Crystal & Space group & Method & Remark & Result \\
\hline
SnGaScMgN4 & No. 6 & r²SCAN & - & volume per atom 13.4 Å³ per atom \\
Na2TaNbO6 (sodium tantalum niobium oxide) & No. 146 & GGA-PBEsol & doubtful & hole effective mass (harmonic mean over directions) 4.653 m0 \\